Computed values

## Cp adsorbed on Si-terminated hexagonal MoSi2(10-11)
RPBE//rev-vdW-DF2 results
remark: the same calculation in rev-vdW-DF2 missed its lab check
formation energy (against CH4(g) and H2(g)): 6.74 eV

## interstitial H in amorphous In-Ga-Zn oxide (In:Ga:Zn = 1:3:2), charge -1, as a hydroxyl whose O is bonded to Ga at 1.90 Å, Ga at 1.96 Å, with the next O 1.69 Å from H
r2SCAN results
remark: a learned potential made the glass; this method's wavenumbers just missed their lab check
harmonic O-H stretch wavenumber: 3180 cm-1
O-H bond length: 0.991 Å
Bader charge of H: 0.63 e

## MoF$_{6}$/O-terminated TiN(111), O filling the next N layer, one in three O bearing H, coverage 1.08 per nm², intact
rev-vdW-DF2 results
remark: an idealized termination; a bond of the surface opens
shortest bond from adsorbate Mo to surface Ti: 2.55 Å

## adsorbed Si$_{3}$H$_{8}$ on NiSi(111) (mixed Ni/Si termination, 2.6 Si/nm² preadsorbed), 1.16 nm² cell
r2SCAN+rVV10//rev-vdW-DF2 results
remark: the same calculation in rev-vdW-DF2 missed its lab check on clean surfaces
adsorption energy (negative if bound): -0.49 eV

## Hf(NEt2)4 adsorbed on amorphous Al2O3 with 7.2 OH per nm², coverage 0.45 per nm², intact
r2SCAN+rVV10 results
remark: one small patch, and a learned potential made the glass; the surface is metastable, as it has a lower form; at best metastable, as a reacted form is lower in r2SCAN+rVV10
deformation energy of the surface: 0.31 eV
deformation energy of the adsorbate: 0.77 eV
interaction energy of the deformed adsorbate and surface: -2.53 eV
nonlocal dispersion term of the adsorption energy: -1.03 eV

## the gas-phase dissociation AsI2⁺ → AsI + I⁺
ωB97M-V//ωB97X-D3(BJ) results
remark: not checked against measurements
dissociation energy at 0 K: 4.07 eV

## H-terminated Si(100)-(2×1) with one H per dimer atom, reaction Si-H* + MoCl5 → Si-Cl* + MoHCl4 (ligand's swap with surface hydrogen), 1.18 nm² cell
transition-state theory on HSE06-D3(BJ)//r2SCAN+rVV10 with a ωB97M-V cluster correction results
remark: not checked against measurements
log10 of the rate of crossing the barrier in s⁻¹ (from the gas at 1 Torr, per free site, 100 °C): 1.5
log10 of the rate of crossing the barrier in s⁻¹ (from the gas at 1 Torr, per free site, 200 °C): 1.1
log10 of the rate of crossing the barrier in s⁻¹ (from the gas at 1 Torr, per free site, 300 °C): 1.0
log10 of the rate of crossing the barrier in s⁻¹ (from the gas at 1 Torr, per free site, 400 °C): 0.9
log10 of the rate constant of crossing the barrier in s⁻¹ (from the adsorbed state, 100 °C): 2.1
log10 of the rate constant of crossing the barrier in s⁻¹ (from the adsorbed state, 200 °C): 4.2

## Cu diffusion along the Σ3 (111)[1-10] symmetric tilt grain boundary in fcc Al
r2SCAN results
remark: this method missed its lab check
segregation energy from its most stable site in bulk Al (negative if bound): 0.02 eV

## W(110) (clean surface), C atom (in C6H15NSi; bonded to 3 H and C; one of 3 alike) of reacted SiH3(NiPr2) (split into C6H16NSi (on W) and H (on W)), coverage 0.88 per nm²
r2SCAN ΔSCF on r2SCAN+rVV10 geometries results
remark: its lab check passed, but had no case like this; other products may be lower; the hole is probably overscreened in this small cell; a charge-transfer final state, so the main line may lie higher
core-level C 1s binding energy (from the Fermi level, calibrated to one measured line): 285.18 eV

## O_i in a-In-Ga-Zn-O (In:Ga:Zn = 10:1:1), mean over sites
HISS results
remark: a learned potential made the glass; not checked against measurements, and a related check on crystals missed
transition level below conduction band (0/-2): 1.02 eV
transition level above valence band (0/-2): 1.95 eV

## Mo6 cluster on Pt(111)
r2SCAN+rVV10 results
remark: this method missed its lab check; reactions weren't searched for, so a lower one may exist
energy of a form that breaks surface bonds, relative to the lowest intact form: -2.09 eV

## substoichiometric polar Pca2_1 Hf$_{0.5}$Zr$_{0.5}$O$_{2}$ with uncompensated oxygen vacancies occupying 1.56% of the O sublattice, (111) film at 0% biaxial strain, one quasi-random Hf16Zr16O63 cell, single domain, axis 1 the long one and 3 along the polarization as counted from fluorite
r2SCAN results
remark: not checked against measurements
piezoelectric constant e33: -1.51 C/m²
piezoelectric constant e31: -1.76 C/m²
piezoelectric constant e32: -1.62 C/m²
piezoelectric constant e15: -0.27 C/m²
piezoelectric constant e24: 0.68 C/m²

## aqueous oxidation of the Si-H bond of Si(SiH3)2F-H (a cluster model of silicon) by H2O2 with HF, 3 further explicit waters, etchant at 1 mol/L, its parts already together, one-step oxidation
ωB97M-V/C-PCM//B3LYP-D4 results
remark: this method missed its lab check; the change with temperature is unreliable
log10 of the Eyring rate per bond in s⁻¹ (80 °C, 1 mol/L of preassociated etchant): -4.7

## the gas-phase ion-pair formation e⁻ + BH(NH2) → B(NH2)⁺ + H⁻ + e⁻
PBE0-D3(BJ)//ωB97X-D3(BJ) results
remark: not checked against measurements
thermochemical threshold energy at 0 K: 11.34 eV

## isolated neutral Rh–Ba diatomic system, lowest electronic state found, the interaction energy over the bare nuclei's repulsion
scalar-relativistic r2SCAN results
remark: not checked against measurements
screening function (0.35 Å apart): 0.0887
screening function (0.4 Å apart): 0.0702
screening function (0.45 Å apart): 0.0571
screening function (0.5 Å apart): 0.0469
screening function (0.6 Å apart): 0.0317
screening function (0.7 Å apart): 0.0214

## gaseous Ru(CH3C(O)CHC(CH2)O)(acac)(CO)2, acac: acetylacetonate
ωB97M-V//ωB97X-D3(BJ) results
ground-state spin multiplicity: 2

## beta-Si$_{3}$N$_{4}$, defect pair of Mg on the Si site and C on the Si site, charge -2, C1 symmetry, local vibrational mode: the 3rd highest of 3 found about its light atoms, mostly of atoms other than the defect's C, in a phonon gap
HSE06 at r2SCAN's lattice results
remark: its lab check passed, but had no case like this; further local modes may be missing
harmonic wavenumber: 781 cm-1

## wurtzite GaN [P63mc], interstitial F
HSE06 results
remark: a lower state may be missing; a further charge may be stable; this method missed its lab check
highest stable charge: 1 e
lowest stable charge: -1 e

## elementary step *CH$_{2}$NH$_{2}$ → *CHNH$_{2}$ + *H on the Si/Ti-terminated (131) facet of TiSi$_{2}$ (C54 structure, a < b < c)
r2SCAN+rVV10//rev-vdW-DF2 results
remark: not checked against measurements
reaction energy (each species adsorbed separately): 0.14 eV

## atomic Cl adsorbed on Si-terminated MnP-type RhSi(011) (axes b < a < c)
detailed balance with unit sticking on optB88-vdW//rev-vdW-DF2 results
remark: the same calculation in rev-vdW-DF2 missed its lab check on binding energies
log10 of the desorption rate constant in s⁻¹ (200 °C): -24.2
log10 of the desorption rate constant in s⁻¹ (300 °C): -17.5
log10 of the desorption rate constant in s⁻¹ (400 °C): -12.8

## zinc blende CdS, interstitial Mo atom
DD-RSH-CAM results
remark: a lower state may be missing; this method missed its lab check on levels
zero phonon line (hole capture at charge +2): 1.35 eV
relaxation energy (hole capture at charge +2): 1.10 eV
mean phonon energy (hole capture at charge +2): 18 meV
lower bound on the Huang Rhys factor (hole capture at charge +2): 60.3
classical barrier to nonradiative capture (hole capture at charge +2): 0.01 eV

## amorphous SiO$_{2}$ surface bearing 4.1 OH per square nanometer, etch step (*O)SiF3 + CF4(g) → *OCF3 + SiF4(g) (CF4 breaking the last Si-O back bond; once the site has reacted with 2 HF), at the Si that starts bonded to F at 1.56, F at 1.57, F at 1.57 and O at 1.60 Å, whose 1.60 Å bond breaks, 1.45 nm² cell
rev-vdW-DF2//r2SCAN+rVV10 results
remark: not checked against measurements; one patch of a glass that a learned potential made; one site of one small amorphous model; the surface is metastable, as it has a lower form
adsorption energy before reaction (negative if bound): -0.20 eV
reaction energy (from the separated reactants to the separated products): 0.07 eV
reaction energy (from the separated reactants to the separated products, at the best site found): -0.08 eV
reaction energy (from the separated reactants to the adsorbed products, before desorption): -0.13 eV

## a free-standing (100) film of 8 cation layers cut from tetragonal (P42/nmc) HfO2, indexed on a 3.6 × 3.6 × 5.2 Å cell, with 3 × (O replaced by NH) on each face per 37 Å² cell
HSE06 on r2SCAN+rVV10 geometries results
remark: not checked against measurements
energy of the crystal that it was cut from relative to the bulk monoclinic (P21/c) phase: 154.7 meV per cation

## amorphous TiO2 with 4.1 OH per nm², reaction [C6H5N]H* + Hf(NMe2)4 → [C6H5N]Hf(NMe2)3* + HNMe2 (Hf(NMe2)4 = tetrakis(dimethylamido)hafnium) at a full inhibitor layer of aniline (bound by aniline + OH* → C6H6N* + H2O; 2.7 per nm²), 1.46 nm² cell, gas at 10 Pa
transition-state theory on optB88-vdW//r2SCAN+rVV10 results
remark: not checked against measurements; one patch of a glass that a learned potential made; with estimated vibrations
log10 of the net rate per site in s⁻¹, ignoring competing reactions (150 °C): -7.5
log10 of the net rate per site in s⁻¹, ignoring competing reactions (250 °C): -3.6
log10 of the net rate per site in s⁻¹, ignoring competing reactions (350 °C): -1.3

## amorphous-phase InGaZnO$_{4}$, O atom (bonded to 1 In, 1 Ga and 2 Zn; 3.91 Å from the defect) at interstitial H (charge -1; as H on metal; nearest metals Ga at 1.6 Å, Ga at 2.6 Å, In at 2.7 Å, Zn at 2.9 Å and Ga at 3.0 Å)
HSE06 on r2SCAN geometries results
remark: such values missed their lab check; a learned potential made the glass; usually not the lowest form at this charge
quadrupole coupling C_Q of ¹⁷O: -2.41 MHz

## one W atom on free-standing graphene with a Stone-Wales defect
rev-vdW-DF2 on r2SCAN+rVV10 geometries results
remark: the same calculation in r2SCAN+rVV10 missed its lab check
binding energy (at its deepest site, against the free atom, positive if bound): 3.66 eV
energy relative to the free atom (at the transition state for passing through): -0.63 eV
energy relative to an adatom on the pristine sheet (at its deepest site): -2.98 eV
energy relative to an adatom on the pristine sheet (at the transition state for passing through): 0.05 eV

## gaseous SiOBr, name: bromooxosilicon
PBE0-D3(BJ)//ωB97X-D3(BJ) results
remark: not checked against measurements
vertical ionization energy: 10.06 eV
vertical electron affinity: 2.57 eV
adiabatic electron affinity: 3.12 eV
anion vertical detachment energy: 3.59 eV

## CHC adlayer on the Ru(0001) surface, 1.02 nm² cell
rev-vdW-DF2 results
remark: lies above a mixture of thinner and denser layers in rev-vdW-DF2
work function (8.8 per nm²): 3.68 eV
mean Bader charge per adsorbate (8.8 per nm²): -0.56 e

## TiF$_{4}$ on a free-standing MoS$_{2}$ monolayer, coverage 0.72 per nm², intact
HSE06-D3//r2SCAN+rVV10 results
remark: not checked against measurements
adsorption energy (negative if bound): -0.47 eV

## gaseous HfEt, name: ethylhafnium
CCSD(T)//ωB97X-D3(BJ) results
remark: not checked against measurements; more diffuse functions might bind the anion more; the ion is at best metastable
adiabatic electron affinity: 0.11 eV
anion vertical detachment energy: 0.13 eV

## aqueous-phase Si–F hydrolysis of Si(OH)$_{2}$F-F by H2O, 3 further explicit waters, in pure water, an alternative to the lowest path found, associative path
DLPNO-CCSD(T)/CBS//B3LYP-D4 plus ωB97M-V/SMD solvation results
remark: this method missed its lab check
Gibbs energy barrier at 25 °C (largest rise from the reactants or any minimum reached first): 64.0 kJ/mol

## Cu_Ta in a-Ta$_{50}$C$_{25}$N$_{25}$, mean over sites
r2SCAN results
remark: not checked against measurements; a learned potential made the glass; only 2 sites gave a value; sites were chosen for an easy hop of the host's atom
barrier to hop into a neighbouring Ta vacancy: 0.35 eV